[PBEsol] IrCu2Al3 (Cmmm, #65), (100) surface plane, t_film = 4.2 Å: electron work function = 4.69 eV
[PBE] KLaHfTiO6 (F-43m, #216): average volume per atom = 13.1 Å³ per atom
[PBE] B2 CoSi, (110) surface plane, t_film = 11.8 Å: net magnetic moment μ = 0.24 μ_B/atom
[PBEsol] K2Te (Fm-3m), (111) surface, 14.3 Å film: ionization potential = 3.55 eV